First-principles data

Within RPBE, a (102) slab of LaCuAs2 (space group P4/nmm) is found to have an energy of adsorption of CO (GGA-RPBE) of -0.50 eV.